{"formula": "1T-NiLi2O2", "xc": "HSE06 hybrid DFT", "remark": "the magnetic order is undecided", "maximum on-site magnetic moment [μ_B]": 1.70, "spontaneous magnetization [T]": 0.00, "energy of the lowest non-ferromagnetic order relative to the ferromagnetic state [meV per magnetic atom]": -1}
{"formula": "tetragonal Pr2PbS4", "sg": "I-42d, tetragonal", "xc": "r²SCAN+rVV10", "formation energy per atom [eV/atom]": -1.9}
{"formula": "orthorhombic CaYO4B", "sg": "Pnma, orthorhombic", "xc": "DD-r²SCANH with spin-orbit coupling", "calculated electronic band gap [eV]": 7.7}
{"formula": "monoclinic BeNa2SiO4", "sg": "P2_1/c, monoclinic", "xc": "r2SCAN meta-GGA", "ρ_calc [g/cm3]": 2.85, "signed distance to the hull of all other phases (positive above) [meV per atom]": -19, "cohesive energy Ec [eV/atom]": 5.43}
{"formula": "hexagonal GaNb4C2", "sg": "P6_3/mmc, hexagonal", "xc": "r2SCAN meta-GGA", "ρ_calc [g/cm3]": 7.73, "signed distance to the hull of all other phases (positive above) [meV per atom]": 13, "cohesive energy Ec [eV/atom]": 6.87, "Fermi-level density of states [per eV per atom]": 0.30}
{"formula": "tetragonal MgKAs", "sg": "P4/nmm, tetragonal", "xc": "r2SCAN meta-GGA", "max. principal κL (300 K, BTE, r2SCAN) [W/m·K]": 5.79}
{"formula": "NdPa2O6", "sg": "P-3m1", "case": "(01-13) surface", "xc": "r²SCAN+rVV10", "workfunction [eV]": 2.6}
{"formula": "orthorhombic PbPrNa", "sg": "Pnma, orthorhombic", "xc": "r2SCAN meta-GGA", "formation energy per atom [eV/atom]": -0.5}
{"formula": "Y5Al", "sg": "C2/m", "case": "gap: HSE06, wavelength: 365, period: 100, width: 30, height: 150", "xc": "r²SCAN+rVV10, with independent particles", "film refractive index at 365 nm": 1.65, "365 nm k value of the film": 2.69}
{"formula": "(131)-oriented orthorhombic PbSc3S surface", "sg": "Cmcm, orthorhombic", "xc": "r2SCAN meta-GGA", "surface formation energy [J m⁻²]": 1.0}
{"formula": "Li2La2Si3", "sg": "Cmcm", "xc": "DFT-LDA", "R(58.4 nm) from TDDFT [%]": 2.5, "R(30.4 nm) from TDDFT [%]": 0.45, "absorption length at 58.4 nm (TDDFT) [nm]": 17.9, "absorption length at 30.4 nm (TDDFT) [nm]": 77.2}
{"formula": "orthorhombic ZnCd2Te2Se", "sg": "Cmc2_1, orthorhombic", "xc": "HSE06 hybrid DFT", "calculated electronic band gap [eV]": 1.8}
{"formula": "rhombohedral ZnBa3O4", "sg": "R-3c, rhombohedral", "xc": "HSE06 hybrid DFT", "calculated direct gap Eg^dir [eV]": 3.54}
{"formula": "tetragonal ordered Mg0.5Cd0.5Te", "sg": "P-4m2, tetragonal", "xc": "derived from AMSET without the carriers' screening of phonons (r²SCAN's bands fitted to HSE06's, with spin-orbit coupling), and from the phonons' Boltzmann equation (r²SCAN+rVV10)", "maximum p-type thermoelectric figure of merit at 600 K (κL scaled from 300 K)": 0.225}
{"formula": "FeIrBr6", "sg": "P-31c", "xc": "r²SCAN+U+rVV10", "remark": "without scattering by spins", "κL along a at room temperature (BTE, r2SCAN+U) [W/m·K]": 3.63, "r2SCAN+U phonon thermal conductivity in the b direction at room temperature from the Boltzmann transport equation [W/m·K]": 3.63, "lattice thermal conductivity along the c axis at room temperature (BTE, r2SCAN+U) [W/m·K]": 0.78, "κl,avg (300 K, isotopically pure, BTE, r²SCAN+U) [W/m·K]": 2.69, "lattice thermal conductivity along the most conductive direction at room temperature (dispersion-corrected r2SCAN+U) [W/m·K]": 3.6}
{"formula": "LaIrIn2", "sg": "Cmcm", "xc": "r2SCAN meta-GGA", "B0 [GPa]": 90}